Computed values

We ran DFT (PBEsol) on Rb3K3TeS2Se3 (R3) (uniaxial strain ε = +0.75% along [1-100]) (remark: without LO-TO splitting) and found that its maximum zone-center phonon frequency (no LO-TO splitting) is 357 cm^-1.

When Cr4Pd (Fmmm) is calculated with RPA@r2SCAN (remark: doubtful: it includes the strain energy of another functional's geometry), the E_form is 0.12 eV/atom.

When ScInAl2N4 (P-4m2) (at 2.5 GPa) is calculated with r2SCAN meta-GGA (remark: without LO-TO splitting), the maximum zone-center phonon frequency (no LO-TO splitting) is 769 cm^-1.

We ran DFT (PBEsol) on LaYGa2Zn2 (P-3m1) and found that its calculated VBM–CBM gap is 0.00 eV.

When Na2HgCl4 (Cmmm) is calculated with r2SCAN meta-GGA, the electron effective mass is 0.55 mₑ.

When Tl2MnSnSe4 (I-42m) (fixed Tl2MnSnTe4 cell) is calculated with r2SCAN meta-GGA (remark: doubtful: the result may have an error that comes from the set-up or the analysis), the largest atomic spin magnetic moment is 4.537 μ_B.

We ran LC-ωPBE on BaSrCaAs2 (Cmc21) and found that its calculated VBM–CBM gap is 6.23 eV.

We ran r2SCAN meta-GGA on Na2CdSnBr6 (R3) and found that its lowest zone-center optical phonon frequency (negative if imaginary) is 49.00 cm^-1, its mean clamped-ion dielectric constant is 3.970 and its n_∞ (orientational average) is 1.992.

We ran HSE06 hybrid DFT on Cu2InScO4 (P2/m) and found that its calculated direct band gap is 2.865 eV.

When Sc2SnSi3O11 (P1) (fixed Al2SnSi3O11 cell) is calculated with DFT (PBEsol), the calculated VBM–CBM gap is 3.52 eV.

We ran PBEsol+D3(BJ) on In4N2PAs (R3m) and found that its calculated VBM–CBM gap is 0.00 eV.

We ran MS1 on ReGa (P2_13) and found that its atomic volume is 14.3 Å³ per atom.